{"compound": "LiNiP", "system": "(100) film, about 8 Å thick (on the ordered crystal's own axes)", "method": "DFT-PBE", "lattice parameter along the a axis [Å]": 3.725, "b lattice parameter [Å]": 5.834, "mean nearest-neighbour distance [Å]": 2.319, "out-of-plane distance between the outermost atoms [Å]": 5.875}
{"compound": "PdNiSi₂ (palladium nickel silicide)", "space_group": "#25", "system": "C-on-Si substitution (C_Si) (next to 2 Ni, 4 Pd and 4 Si), with 25% carbon", "method": "DFT (LDA)", "D(E) averaged from about 0.4 eV below to about 0.4 eV above E_F [states/eV per atom]": 0.328}
{"compound": "InGaAl₂N₄ (indium gallium aluminum nitride)", "space_group": "#111", "system": "neutral native N interstitial (Nᵢ), 64-site supercell", "method": "DFT-PBEsol", "total magnetic moment per cell [μB]": 1, "largest local magnetic moment (spin contribution) [μB]": 0.209}
{"compound": "CdHgZn₃S₅ (cadmium mercury zinc sulfide)", "space_group": "#160", "method": "Stillinger-Weber (force field)", "incompressibility [GPa]": 84}
{"compound": "GaN (gallium nitride)", "system": "slab cut parallel to the (110) plane, ca. 8 Å thick, outermost gallium exchanged for boron", "method": "WC", "VBM depth below vacuum [eV]": 5.97}
{"compound": "WMo₃S₆Se₂", "space_group": "#25", "system": "Bi-on-Se substitution (Bi_Se), 1-in-4 replacement", "method": "r²SCAN+D3(BJ)", "total magnetic moment per cell [μB]": 1, "largest local magnetic moment (spin contribution) [μB]": 0.158}
{"compound": "(010)-oriented marcasite-type FeSe₂ surface", "space_group": "#58", "system": "film 8.7 angstroms in thickness", "method": "HSEsol", "remark": "doubtful", "calculated energy gap [eV]": 0.74, "experiment": "bulk FeSe2 (Pnnm): band gap 0.9 eV"}
{"compound": "GeSi₅N₈", "space_group": "#6", "system": "neutral Ge-on-Si antisite defect (Ge_Si) (site 2 of 5), relative to the pure elements, supercell of 28 atoms", "method": "PET-OMat-S (machine-learned potential)", "energy of formation [eV]": 2.50}
{"compound": "Fe₂B (iron boride)", "space_group": "#140", "method": "DFT-PBEsol", "lattice parameter along the a axis [Å]": 4.985, "lattice parameter c [Å]": 4.157, "experiment": "a = 5.109 Å (tetragonal)"}
{"compound": "intermetallic BeNi₃Al₂", "system": "slab cut parallel to the (010) plane, thickness ≈ 12 Å, indexed as {110} in the underlying cubic cell, In substituted for the outermost Al", "method": "DFT-PBE", "D(E) averaged from about 0.2 eV below to about 0.2 eV above E_F [states/eV per atom]": 0.550}
{"compound": "(110)-oriented PdNiGeSi surface", "space_group": "#25", "system": "film 9.4 angstroms in thickness", "method": "MACE-MPA-0 (machine-learned potential)", "surface formation energy [J m⁻²]": 0.64}
{"compound": "WTe₂ (tungsten telluride)", "system": "2D slab, at an in-plane biaxial strain of -0.75%", "method": "DFT-HSE06", "VBM depth below vacuum [eV]": 4.98}